Simulation summary

## LaVI₅O₁₆ (No. 14)
vdW-DF2 results
spin magnetic moment μS on the vanadium atom: 0.67 Bohr magnetons

## VCl3 (R-3)
vdW-DF2 results
spin magnetic moment μS on the vanadium atom: 1.72 Bohr magnetons

## A15 V₃Si (No. 223)
r²SCAN0 results
spin magnetic moment μS on the vanadium atom: 0.15 Bohr magnetons

## BaV₆O₁₁ (No. 194)
LAK results
spin magnetic moment μS on the vanadium atom: 1.44 Bohr magnetons